Crystal; Symmetry; System; Method; Remark; Result; experiment
ZrHf3N4; I4/mmm; -; r2SCAN+SOC; -; E_f -1.89 eV atom⁻¹; -
CdSb2; I4_122; -1.5% biaxial strain in the (110) plane; MACE-MPA-0 (machine-learned potential); -; frequency of the lowest Γ-point optical mode (negative values denote imaginary frequencies) 26.03 cm-1; -
PbMoF6; R-3m; on the lattice of BaMoF6; DFT-r2SCAN; doubtful: the run may have ended in a false, metastable or unconverged electronic or spin state; frequency of the lowest Γ-point optical mode (negative values denote imaginary frequencies) -752.2 cm-1; -
MgCdZn2Te4; I-42m; -; DFT-PBEsol; doubtful; "average high-frequency dielectric constant 8.000; average lattice thermal conductivity at 300 K 5.979 W m-1 K-1; phonon thermal conductivity perpendicular to the c-axis at 300 K 6.159 W m-1 K-1; κL,c(300 K) 5.617 W m-1 K-1; direction-averaged lattice contribution to the thermal conductivity at 300 K with every element isotopically pure 6.112 W m-1 K-1; direction-averaged n(0) 2.828"; -
Cs3KAu4; Pm-3m; -; B3PW91; -; theoretical Eg 2.69 eV; -
ilmenite-type ZnSiO3; R-3; -2.25% uniaxial strain along [1-100], other dimensions held; HSE06+BSE; -; real part of the complex refractive index at 589 nm with excitonic effects 1.916; unstrained ZnSiO3 (amorphous): refractive index = 1.65 (at 589 nm)
Pt2AgIn; P4/mmm; -; DFT-r2SCAN; -; cell volume per atom 16.7 Å³ per atom; -
AuAs; P-3m1; -; SCAN; doubtful: it includes the strain energy of another functional's geometry; E_f -0.05 eV atom⁻¹; -